Calculated properties

Crystal	Symmetry	Case	Functional	Remark	Volume per atom [Å^3/atom]
SrTiF$_6$	Fm$\bar{3}$m, no. 225	-	PET-OMat-S (machine-learned potential)	-	20.2
MnPt2Zn	R-3m	-	PBEsol	-	14.2
Zr$_2$Mn$_3$Ga	R$\bar{3}$m, no. 166	under 5 GPa	SCAN	-	14.1
Cd4STe3	P3m1	-	PBEsol	-	31.9
GeAl$_2$S$_4$	C2/m, no. 12	-	PBEsol	-	18.8
Cd6Rh2Pt	P-3m1	-	r²SCAN	doubtful	17.9
PbGe3O8	C2/m	-1.6% uniaxial strain along [010]	PET-OMat-S+D3(BJ) (machine-learned potential)	-	10.6
SnSi$_9$C$_2$	P3m1, no. 156	-	rev-vdW-DF2	-	19.0